Computed values

We ran GGA-PBEsol on PtPN [P2<sub>1</sub>3, cubic] and found that its average electron effective mass is 0.50 m_e.

We ran GGA-PBEsol on InB<sub>4</sub>PSb<sub>4</sub> [I-4, tetragonal] and found that its average electron effective mass is 0.35 m_e.

We ran r2SCAN+SOC on Rb4Br2IClF4 [Amm2] and found that its average electron effective mass is 1.37 m_e.

We ran r2SCAN-L on SnCdMgS<sub>3</sub> [P3m1, trigonal] and found that its average electron effective mass is 0.31 m_e.

We ran SOGGA on chalcopyrite lithium gallium selenide and found that its average electron effective mass is 0.23 m_e.

When CuAlGaS3Br [Cm] is calculated with r²SCAN, the average electron effective mass is 0.25 m_e.

When Cu<sub>3</sub>CsSSe [P3m1, trigonal] is calculated with r²SCAN, the average electron effective mass is 0.58 m_e.

When InB<sub>4</sub>PAs<sub>4</sub> [I-4, tetragonal] is calculated with r²SCAN, the average electron effective mass is 0.34 m_e.